DFT results

- missing O atom with N added, near the boundary of amorphous Al$_{2}$O$_{3}$ on amorphous InGa$_{3}$Zn$_{2}$O$_{8}$, 0.8 Å deep in a-InGa$_{3}$Zn$_{2}$O$_{8}$, measured from interface 2: r2SCAN (remark: one site in one model; shallow levels aren't counted; includes a wider rearrangement of the stack) equilibrium trap charge state with E$_{F}$ at E$_{v}$ of a-InGa$_{3}$Zn$_{2}$O$_{8}$ 4 e, equilibrium defect charge in the n-type limit, E$_{F}$ = E$_{C}$ of amorphous InGa$_{3}$Zn$_{2}$O$_{8}$ -1 e
- O vacancy plus added NH near the interface between amorphous HfO$_{2}$ and the amorphous InGa$_{3}$Zn$_{2}$O$_{8}$ beneath it, 0.7 Å deep in a-InGa$_{3}$Zn$_{2}$O$_{8}$, measured from interface 1: r2SCAN (remark: one site in one model; shallow levels aren't counted; the passivant doesn't stay bonded at the defect; includes a wider rearrangement of the stack) equilibrium trap charge state with E$_{F}$ at E$_{v}$ of a-InGa$_{3}$Zn$_{2}$O$_{8}$ 4 e, equilibrium defect charge in the n-type limit, E$_{F}$ = E$_{C}$ of amorphous InGa$_{3}$Zn$_{2}$O$_{8}$ 0.00 e